- gray selenium (Se), (0001) plane strained biaxially by -1.6%: PET-MAD-S 1.6+D3(BJ) (machine-learned potential) (remark: doubtful: it relaxed to a cell whose proportions differ from the given one's by over 8%) strain energy per atom 0.680 meV per atom, average in-plane normal stress (+ tensile, − compressive) -0.278 GPa
- InSe, two-dimensional structure, biaxial strain ε∥ = +1%: DFT-LDA strain energy per atom 1.158 meV per atom, mean in-plane stress (σxx + σyy)/2 (negative in compression) 0.349 N/m
- Ga₆AsSb₅ (space group Cm), applied [001]–[010] shear of +1.5%: GGA-PBE strain energy per atom 0.406 meV per atom, σ_shear 0.312 GPa
- MoCrO₅S (space group Pm), (001) plane strained biaxially by -0.5%: DFT-LDA (remark: doubtful: it relaxed to a cell whose proportions differ from the given one's by over 8%) strain energy per atom 0.362 meV per atom, average in-plane normal stress (+ tensile, − compressive) -0.754 GPa